DFT results

We ran r2SCAN on Sc₂HfIr₃Ge₃ in No. 38 and found that its electron occupation of the 4s subshell per germanium atom is 1.3, its mean energy of the filled germanium 4s states measured from the Fermi level is -9.86 eV, its electron occupation of the 4p subshell per germanium atom is 3.1 and its mean energy of the filled germanium 4p states measured from the Fermi level is -3.93 eV. We ran r²SCAN+rVV10 on RbLuMgS3 in Cmcm and found that its electron occupation of the 4p subshell per rubidium atom is 6.0, its rubidium 4p band centre (filled states only, valence band top at zero) is -9.96 eV, its electron occupation of the 5d subshell per lutetium atom is 1.9, its electron occupation of the 4f subshell per lutetium atom is 14, its lutetium 4f band centre (filled states only, valence band top at zero) is -3.57 eV and its electron occupation of the 3p subshell per sulfur atom is 5.1. When Ca₃Pd₉B₂As in No. 164 is calculated with r2SCAN, the electron occupation of the 4d subshell per palladium atom is 9.4, the mean energy of the filled palladium 4d states measured from the Fermi level is -3.21 eV, the electron occupation of the 2p subshell per boron atom is 2.5, the mean energy of the filled boron 2p states measured from the Fermi level is -4.49 eV, the electron occupation of the 4s subshell per arsenic atom is 1.6 and the mean energy of the filled arsenic 4s states measured from the Fermi level is -11.94 eV. When Rb₂Na₂BaSb₂ in No. 166 is calculated with r²SCAN+rVV10, the electron occupation of the 4p subshell per rubidium atom is 6.0, the rubidium 4p band centre (filled states only, valence band top at zero) is -12.34 eV, the electron occupation of the 5p subshell per barium atom is 6.0, the barium 5p band centre (filled states only, valence band top at zero) is -13.64 eV, the electron occupation of the 5s subshell per antimony atom is 1.8 and the antimony 5s band centre (filled states only, valence band top at zero) is -7.65 eV.